tetragonal Mg2RhIn in I-4m2 / r2SCAN / D(E_F) 0.33 per eV per atom
Au5In in C2/m / r2SCAN / D(E_F) 0.29 per eV per atom
rhombohedral LaSc2Pt4Al in R-3m / r2SCAN / D(E_F) 0.75 per eV per atom
Cu2TaS4 in P-42m / r2SCAN+rVV10 / D(E_F) 0.43 per eV per atom
cubic La6Mg23Ru in Fm-3m / r2SCAN / D(E_F) 0.66 per eV per atom
hexagonal Y3Ir2PtIn3 in P-62m / r2SCAN / D(E_F) 0.57 per eV per atom
SrPd2Ge2 in P4/nmm / r2SCAN / D(E_F) 0.46 per eV per atom
Ca3Au3Sn in C2/m / r2SCAN / D(E_F) 0.47 per eV per atom
trigonal CmCu2P2 in P-3m1 / r2SCAN / D(E_F) 0.48 per eV per atom
HfNb2Pd5Pt4 in I4/mmm / r2SCAN / D(E_F) 0.40 per eV per atom
tetragonal SrRhPdP2 in I-4m2 / r2SCAN / D(E_F) 0.61 per eV per atom
tetragonal MgPd2Ga2 in P4/mbm / r2SCAN / D(E_F) 0.23 per eV per atom
Sr2Pd3Si2 in C2/m / r2SCAN / D(E_F) 0.23 per eV per atom
monoclinic Ba2SrYO4 in P2/m / r2SCAN / D(E_F) 0.22 per eV per atom
hexagonal CrZn15 in P-6m2 / r2SCAN / D(E_F) 0.22 per eV per atom
trigonal TlNiAtO6 in P312 / r2SCAN+U / D(E_F) 0.12 per eV per atom
hexagonal ErPdPb in P-62m / r2SCAN / D(E_F) 0.29 per eV per atom
tetragonal Zr2NbIr in P4/mmm / r2SCAN / D(E_F) 1.17 per eV per atom
cubic Pd3CrSe4 in P-43m / r2SCAN / D(E_F) 0.79 per eV per atom
tetragonal MgHf2Ag in P4mm / r2SCAN / D(E_F) 0.31 per eV per atom
orthorhombic Zr2AlGe3 in Amm2 / r2SCAN / D(E_F) 0.25 per eV per atom
monoclinic Y3Zn2Ge4 in C2/m / r2SCAN / D(E_F) 0.36 per eV per atom
orthorhombic ordered Pd3Te0.5Se0.5 in Amm2 / r2SCAN / D(E_F) 0.46 per eV per atom
tetragonal UCr2Si2 in I4/mmm / r2SCAN / D(E_F) 0.82 per eV per atom